Simulation summary

crystal	symmetry	case	method	remark	result
La2PdSn	#123	-	HSE06 hybrid DFT	-	density of states within about 0.4 eV of the Fermi level 0.633 states/eV per atom
Ba2V2Se2OF2	#139	-	r2SCAN meta-GGA	not the ground state; without LO-TO splitting	top optical phonon 353 cm⁻¹
SrCuIn2Ge	#107	-	r2SCAN meta-GGA	-	volume 23 Å³ per atom
LuAsS2	#8	-	r2SCAN meta-GGA	-	energy of formation -1.4 eV per atom
BaSrCa2P2O	#107	+0.5% uniaxial strain along [001]	HISS	-	lowest optical phonon at the zone centre (negative if imaginary) 84.35 cm⁻¹
magnesium chromate(VI)	#14	on the lattice of MgMoO4	r2SCAN meta-GGA	without LO-TO splitting	top optical phonon 991 cm⁻¹
PbCdSn2Se4	#10	+1.5% uniaxial strain along [100]	r2SCAN meta-GGA	-	volume 27 Å³ per atom
Ca2ZrMnO6	#225	-	DD-PBE0	not the ground state	theoretical band gap 3.3 eV
TaVSi2SbP	#99	-	GGA-PBEsol	-	volume 16 Å³ per atom
BeZn4S5	#160	-	GGA-PBEsol	-	theoretical band gap 2.4 eV
Zr3PtRh2Zn3	#189	-	PET-OMat-S (machine-learned potential)	-	elastic constant C44 53.52 GPa; Poisson's ratio (Hill average) 0.370; longitudinal speed of sound in a polycrystal 4.543 km/s; transverse speed of sound in a polycrystal 2.061 km/s; elastic Debye temperature 267.5 K
LiSb3O4I2	#38	-	DFT-LDA	doubtful: it includes the strain energy of another functional's geometry	energy of formation -1.5 eV per atom
InScAl2Sb4	#82	-	GGA-PBEsol	-	theoretical smallest direct gap 0.984 eV
WHfNbO6	#1	on the lattice of WHfTiO6	DFT-LDA	-	density of states within about 0.2 eV of the Fermi level 0.540 states/eV per atom
ZnGa2GeN4	#121	-	GGA-PBEsol	-	volume 11 Å³ per atom
Pb5SnS4Se2	P-3m1	+2.4% biaxial strain in the (11-20) plane	r2SCAN+rVV10	-	theoretical band gap 0.2 eV